DFT results

According to PBEsol, MgZrIrIn [F-43m] (remark: without LO-TO splitting) has a highest-frequency Γ mode without LO–TO splitting of 294 1/cm. At the r2SCAN level, Ni2FeTaO6 [R3] shows a maximum local spin moment of 3.958 Bohr magnetons. According to r2SCAN, TaIrCu4 [F-43m] has a unit-cell edge length a of 6.711 Å. According to PBEsol, the neutral Ti vacancy (site 3 of 3) in Ti₅Ru₂C₃ [R3̄m] (40-atom supercell, referenced to the pure elements) has a defect formation enthalpy ΔHf of 5.1 eV. At the r²SCAN+rVV10 level, NbMo₄Cr [P4/mmm] shows a density of states within about 0.2 eV of the Fermi energy of 0.612 states/eV per atom. At the HISS level, a two-dimensional structure of ordered InSe₀.₇₅S₀.₂₅ [Pm] (2-layer slab) shows a computed direct gap Eg,dir of 2.269 eV. According to r2SCAN, the (112̄0) Ba₂SrZn₂Ga₂ surface [R3̄m] (thickness t = 4.5 Å) has a work function φ of 2.5 eV. At the SOGGA11 level, Mg substituting for Zr (site 1 of 4) in Zr5Te6 [P-3m1] (1 in 15) (remark: doubtful: it includes the strain energy of another functional's geometry) shows an energy of substitution of 1.6 eV. According to PBEsol, the (100) surface of CoNi2Si6 [C2/m] (3.8 Å film) has a work function φ of 4.7 eV. According to DD-r²SCANH, the neutral Br vacancy (site 3 of 4) in molybdenum tribromide (MoBr₃) [Pmmn] (32 atoms per supercell) (remark: doubtful) has a computed largest gap near EF of 2.296 eV. At the r2SCAN level, the (100) surface of Ca2Ni2Ge [C2/c] (8.9 Å film) shows an average nearest-neighbor distance ⟨dNN⟩ of 2.520 Å, a geometric slab thickness excluding atomic radii of 7.655 Å and a minimum interatomic distance of 2.301 Å. According to r2SCAN, TiV₂ [P6₃/mmc] has a density of states within about 0.4 eV of the Fermi energy of 1.888 states/eV per atom. At the SOGGA11 level, Rh substituting for Ta in KTaO3 [Pm-3m] (1 in 8) shows a total spin moment ms of the cell of 2 Bohr magnetons and a maximum local spin moment of 0.911 Bohr magnetons. At the PET-OMat-S (machine-learned potential) level, the (101̄0) NbIr₃ surface [P6₃/mmc] (thickness t = 9.6 Å) shows a surface formation energy of 2.7 J/m^2. At the HISS+SOC level, the (110) Pb₇S₂Se₂Te₃ surface [P1̄] (thickness t = 8.5 Å) shows an ionization energy of 5.1 eV. At the PBEsol level, the neutral In vacancy in InAl₃As₂Sb₂ [Cmm2] (32-atom supercell, referenced to the pure elements) shows a defect formation enthalpy ΔHf of 2.5 eV. According to HSEsol, the (10-10) surface of La4In3 [R-3] (8.4 Å film) (remark: doubtful: it includes the strain energy of another functional's geometry) has a surface formation energy of 0.9 J/m^2. At the HSEsol level, the (010) MnCoAlB₂ surface [Amm2] (thickness t = 8.7 Å) (remark: doubtful: it includes the strain energy of another functional's geometry) shows a surface formation energy of 3.4 J/m^2. At the HSE06 level, the (001) CsHg₂GaTe₄ surface [I222] (thickness t = 9.4 Å) shows a computed direct gap Eg,dir of 2.450 eV. At the SCAN+rVV10 level, the (11-20) surface of RuTlF6 [R-3m] (11.6 Å film) shows a maximum local spin moment of 2.146 Bohr magnetons. At the r²SCAN+SOC level, the (100) surface of Mo2Rh2Pt5 [C2/m] (12.4 Å film) shows a work function φ of 5.0 eV. At the r2SCAN level, FePbO₃ [R3̄] shows a magnetization M of 0.8 μ_B/atom. According to r2SCAN, the (112̄0) Sc₄Au₂CuGa surface [R3̄m] (thickness t = 7.0 Å) has a work function φ of 3.8 eV. At the r2SCAN level, Nb₈Co₁₂GaSiGe₂ [P3m1] shows a density of states within about 0.4 eV of the Fermi energy of 1.098 states/eV per atom and a formation energy referenced to the P6̄m2 phases of Nb₄Co₆SiGe and Nb₄Co₆GaGe of -0.238 meV atom⁻¹. According to BEEF-vdW, the (0001) Pt₂AuSn₄ surface [R3̄m] (thickness t = 9.2 Å) has a density of states within about 0.2 eV of the Fermi energy of 0.649 states/eV per atom. At the PBEsol level, YNi₄P₂ [P4₂/mnm] shows a ΔEf of -0.9 eV per atom. According to HISS, the (110) surface of HfZr4C5 [I4/mmm] (9.3 Å film) has a density of states within about 0.2 eV of the Fermi energy of 0.082 states/eV per atom. According to HSE06, the (110) PdAl surface [P2₁3] (thickness t = 6.9 Å) has a work function φ of 4.6 eV. According to PBEsol+U, LaCrCl₂F₄ [I4/mmm] (remark: doubtful) has a harmonic average of the effective mass of holes over crystal directions of 3.637 mₑ. According to r2SCAN, an Au-for-Pt substitution in CoPtNiAl₃ [P4/mmm] (1 of 8 replaced) has an energy of substitution of 1.5 eV. According to optB88-vdW, the neutral O vacancy (site 2 of 3) in baryte (barium sulfate) (48 atoms per supercell) has a computed largest gap near EF of 5.365 eV and a computed energy gap between occupied and unoccupied states of 5.365 eV. At the r2SCAN level, neutral antisite Hf on the vanadium sublattice in HfTaV₂Ge₂ [P4mm] (24-atom supercell, referenced to the pure elements) shows a defect formation enthalpy ΔHf of 0.7 eV.